Crystal & Symmetry & Theory & Remark & Enthalpy of formation [eV/atom] \\
\hline
InB2As3 & P63/m & SOGGA & doubtful: it includes the strain energy of another functional's geometry & 0.51 \\